Computed values

Q: What does HSE06 give for cubic Al3As4Ga [P-43m, no. 215] (+1.5% biaxial strain in the (111) plane)?
A: The calculated min. direct gap is 1.739 eV.
Experimentally, unstrained Ga0.25Al0.75As (alloy, F-43m) has a smallest direct gap of 2.42 eV (300 K, Schottky barrier photoresponse).